At the GAM level, Zr3N2 in R-3c shows a formation energy of -0.92 eV/atom.